Simulation summary

When Sc3Zr4Ge6Te (Pmmn) is calculated with r2SCAN+rVV10, the mean surface energy of the equilibrium shape is 0.59 J/m², the share of the equilibrium shape on its main form of face is 68 %, the flatness of the equilibrium shape is 4.3, the elongation of the equilibrium shape is 1.04, the sphericity of the equilibrium shape is 0.64 and the formation energy of a 5 nm particle is -0.827 eV per atom.